Simulation summary

Task: estimate the DFT-r2SCAN result for Ca2Pt2GaSn3 (Cm) (remark: metallic, and in good metals electrons carry most of the heat).
Answer: K/μ 2.04, P-wave velocity VP 3.73 km/s, transverse wave speed cT 2.03 km/s, average elastic wave velocity vm 2.27 km/s, Debye temperature θD 241 K and minimum lattice contribution to the thermal conductivity 0.55 W/(m·K)